Simulation summary

| crystal | space group | system | method | result |
|---|---|---|---|---|
| ordered Cs₂Se₀.₅Te₀.₅ | No. 166 | - | r²SCAN | density ρ 3.707 g/cc; mean nearest-neighbour (NN) spacing 3.702 Å; a 6.156 Å; c 30.22 Å; mean first-shell distance at the Cs site 3.993 Å |
| Ag1 Au1 Zr2 | No. 123 | - | DFT-LDA | volume 18.4 A^3/atom |
| Ca3SiO5 | P-43m | on the lattice of Ca3GeO5 | DFT-LDA | calculated E_gap 3.20 eV |
| Fe1 Hg1 Pt2 | No. 123 | in the unit cell of FePt₂Zn | HSE | density of states within about 0.2 eV of the Fermi energy 0.255 states/eV per atom; spin polarization ratio near the Fermi energy -38.84 %; largest on-site spin moment 3.599 μB |